Simulation summary

- SnSi4O(AsO4)6 [R-3, #148]: r2SCAN meta-GGA net magnetic moment 0.00 μB per atom
- ordered Ba0.2Sr0.8O [I4/m, #87]: r2SCAN meta-GGA net magnetic moment 0.00 μB per atom
- BaNiC2 [Amm2, #38]: r2SCAN meta-GGA net magnetic moment 0.00 μB per atom
- Ti5Ga3 [P63/mcm, #193]: r2SCAN meta-GGA net magnetic moment 0.22 μB per atom
- Hf7Rh8Hg3Cd2 [P4/mmm]: r²SCAN+rVV10 net magnetic moment 0.00 μB per atom
- CsHf2N3 [P63/mmc, #194]: r²SCAN+rVV10 net magnetic moment 0.00 μB per atom
- CsNaMoO4 [I-4, #82]: r2SCAN meta-GGA net magnetic moment 0.00 μB per atom
- MgTi2S4 [P3m1, #156]: vdW-DF-cx net magnetic moment 0.00 μB per atom
- KAgCa2Cl6 [Pmmn, #59]: r²SCAN+rVV10 net magnetic moment 0.00 μB per atom
- ThCu2P2 [P-3m1, #164]: r²SCAN+rVV10 net magnetic moment 0.00 μB per atom
- Dy2Ni2Sn [Immm, #71]: r2SCAN meta-GGA (remark: 4f moments left out) net magnetic moment 0.00 μB per atom
- LaIn2 [Imma]: r2SCAN meta-GGA net magnetic moment 0.13 μB per atom
- Zn2P2SeS5 [P-1]: HSE06+D3 net magnetic moment 0.00 μB per atom
- NbRe [Pm-3m]: DFT (PBE) net magnetic moment 0.00 μB per atom
- CaMgSi [P63/mmc, #194]: r2SCAN meta-GGA net magnetic moment 0.00 μB per atom
- LuAcSi [I4/mmm, #139]: r²SCAN+rVV10 net magnetic moment 0.00 μB per atom
- khatyrkite (CuAl2): r2SCAN meta-GGA net magnetic moment 0.00 μB per atom
- Hg4Se3S5O28 [P1]: HSE06+D3 net magnetic moment 0.00 μB per atom
- BaHgO2 [R-3m, #166]: r2SCAN meta-GGA net magnetic moment 0.00 μB per atom
- LaDySi [Pnma, #62]: r2SCAN meta-GGA (remark: 4f moments left out) net magnetic moment 0.60 μB per atom
- L12 Ni3Ge: DFT (PBE) net magnetic moment 0.00 μB per atom
- SmMgNi4 [F-43m, #216]: r2SCAN meta-GGA (remark: 4f moments left out) net magnetic moment 0.11 μB per atom
- NiAl12 [I4/mmm, #139]: r2SCAN meta-GGA net magnetic moment 0.00 μB per atom
- AcCo2Ge2 [I4/mmm, #139]: r2SCAN meta-GGA net magnetic moment 0.00 μB per atom